Simulation summary

Calculations on the oxidative addition IrH(CO)3(g) + Si2H6(g) → IrH(SiH3)2(CO)3(g) with ωB97M-V//ωB97X-D3(BJ) (remark: this method missed its lab check on transition metals' reaction enthalpies) yield a heat of reaction ΔH at 298 K of -164.3 kJ mol⁻¹, a ΔG_r at 1 bar and 100 °C of -100.9 kJ mol⁻¹, a ΔG_r at 1 bar and 200 °C of -83.3 kJ mol⁻¹, a ΔG_r at 1 bar and 300 °C of -65.8 kJ mol⁻¹ and a ΔG_r at 1 bar and 400 °C of -48.3 kJ mol⁻¹.

With PBEsol on rescaled r2SCAN geometries, we obtain for an isolated 0.19 nm thick (0001) slab of hexagonal Pd2Si in No. 189 (1 atomic layer, Pd/Si planes terminating both faces, slab boundary 1.75 Å above the next Pd/Si layer, 300 K, in-plane current along [1-100]) (remark: not checked against measurements) a conductance per unit width in the ballistic limit (Fermi energy shifted by -0.2 eV) of 2.91 G₀/nm and a conductance per unit width in the ballistic limit (Fermi energy shifted by +0.1 eV) of 3.66 G₀/nm.

Calculations on a defect pair of a C-for-N substitution and a Si-for-B substitution in cubic BN in No. 216 (global-minimum configuration found for each charge state) with HSE06 (remark: not checked against measurements) yield a lowest eigenvalue of the elastic dipole tensor in charge state 0 (positive for lattice expansion) of 21.1 eV, an intermediate eigenvalue of the elastic dipole tensor in charge state 0 (positive for lattice expansion) of 21.1 eV and a largest principal value of the elastic dipole tensor in charge state 0 (positive for lattice expansion) of 21.7 eV.

With transition-state theory on CCSD(T)//PBE0-D3(BJ), we obtain for the gas-phase reaction AlMeCl2 + NH3 → AlCl2(NH2) + CH4 (remark: not checked against measurements; the barrier from the reactants' complex may be much higher) a log10 of the pseudo-first-order rate coefficient (s⁻¹) at 200 °C under 100 Pa of the co-reactant of -0.5, a log10 of the pseudo-first-order rate coefficient (s⁻¹) at 300 °C under 100 Pa of the co-reactant of 0.0 and a log10 of the pseudo-first-order rate coefficient (s⁻¹) at 400 °C under 100 Pa of the co-reactant of 0.3.

Calculations on a defect pair of a B-for-Al substitution and a C-for-N substitution in AlN (charge +2, spin 1/2, about Cs symmetry, nucleus: Al with 4 N at 1.86 to 2.02 Å, 3.13 Å from the atom with the most spin, mean of 2 alike) with r2SCAN on HSE06 geometries yield a ²⁷Al C_Q of 7.28 MHz and an integrated spin magnetization in the atom's Voronoi volume of 0.016 electrons.

With LDA on r2SCAN+rVV10 geometries, we obtain for an isolated slab with 6 metal-atom layers built from bulk ferroelectric Pca21 HfO2 in the (100) orientation (polarization along c, fluorine substituted for oxygen 2:1 on both surfaces, 1 O replaced per surface per 25 Å² cell) (remark: not checked against measurements; the bare film is only metastable) an E(products) − E(reactants) per O replaced by 2 F when the clean slab reacts with HF and liberates H2O of -2.855 eV.

With r2SCAN+rVV10, we obtain for one H2O molecule in TiSi2O6 glass (at one cell's bottleneck, in a ring of 4 Ti, 6 Si and 10 O atoms, centred 2.05 Å from the nearest atom of the undisturbed glass, closest contact H to O 1.82 Å) (remark: a learned potential made the glass; a lower path may be missing) a jump distance of 1.5 Å, a maximum net host-atom displacement Δr_max for the jump of 0.6 Å, a migration energy E_m for that individual jump from its shallower side, computed with coarser settings of 0.03 eV and an activation energy for that single hop out of the deeper well (coarser computational settings) of 0.42 eV.

Calculations on SiH3SiH2 adsorbed on Si-terminated tetragonal MoSi2(112) precovered with 3.6 (Cp) per nm² (simulation cell of 1.65 nm² in the surface plane) with rev-vdW-DF2 (remark: this method missed its lab check on clean surfaces; the search may have missed a lower arrangement of the layer) yield an energy of formation from SiH4(g) and H2(g) of 0.11 eV.

With HSE06 on r2SCAN+rVV10 geometries, we obtain for w-AlN:Y with Y at 33.3% of cation sites ((0001)-oriented film at -3% epitaxial strain, biaxial, one Al32Y16N48 special quasirandom structure, uniform switching through the hexagonal layered (h-BN-type) phase) a calculated energy gap (at the transition state) of 2.61 eV.

With r2SCAN-D4//ωB97X-D3(BJ), we obtain for the vapor-phase ligand metathesis of Co(CH2CHCH2)(CO)3 with Al(C2H5)3 giving Co(C2H5)(CO)3 and Al(CH2CHCH2)(C2H5)2 (remark: not checked against measurements) a heat of reaction ΔH at 298 K of 64.0 kJ mol⁻¹.

Calculations on a defect pair of a La-for-Zr substitution and a Si-for-Hf substitution in HfZrO4 in No. 7 (polar orthorhombic phase, Hf and Zr in alternate (001) planes, charge 0, spin 1/2, about C1 symmetry, nucleus: O with 1 Si at 1.70 Å, 2 Zr at 2.27 to 2.41 Å and 1 Hf at 2.71 Å, 2.59 Å from the atom with the most spin) with HSE06 (remark: a lower, rearranged state exists) yield a p-orbital spin population in the atom's PAW sphere of 0.017 electrons.

With PBEsol ΔSCF on r2SCAN geometries, we obtain for an Ir interstitial in 4H-SiC (4H polytype, charge -1, atom: Ir with 4 C at 2.02 to 2.24 Å and 6 Si at 2.15 to 2.59 Å, part of the defect) (remark: such values missed their lab check, which had only other elements; the frozen core may make Ir's shifts too large) an Ir 4f binding energy minus that of iridium substituting for silicon in charge state +1 of -2.33 eV.